Calculated properties

* monoclinic HfO2 (P21/c), N on O's site next to a vacancy of O, on the O site with 3 Hf neighbours at a mean 2.08 Å and the O site with 3 Hf neighbours at a mean 2.08 Å, net spin 0 μB at charge +3 and 1 μB at charge +2, in a metastable form at charge +2: DD-r²SCAN (remark: one charge is never the lowest (negative U); from an extrapolated curve; such barriers missed their lab check, and real ones can be far lower) classical electron capture barrier at charge +3 from the configuration coordinate diagram 0.40 eV
* ordered Hf0.5Zr0.5O2 (#7), vacancy-Si pair (VO–SiHf), O site, 2 Hf + 1 Zr neighbours at a mean 2.11 Å, net moment 0 μB at charge 0 and 1 μB at charge -1, metastable form at charge 0: DFT-r2SCAN (remark: one vibration describes it poorly; from an extrapolated curve; such barriers missed their lab check, and real ones can be far lower) classical electron capture barrier at charge 0 from the configuration coordinate diagram 0.04 eV, E_b (Marcus), electron capture, q = 0 0.02 eV
* α-Al2O3 (R-3c), Ni on Al's site, net spin 2 μB at charge -1 and 1 μB at charge -2: DFT-HSE06 (remark: such barriers missed their lab check, and real ones can be far lower) classical electron capture barrier at charge -1 from the configuration coordinate diagram 0.03 eV, E_b (Marcus), electron capture, q = -1 0.03 eV